Calculated properties

formula & space group & case & theory & work function [eV] \\
\hline
La2Ir2Si & C2/c, monoclinic & (31-1) surface plane & DFT (LDA) & 3.50 \\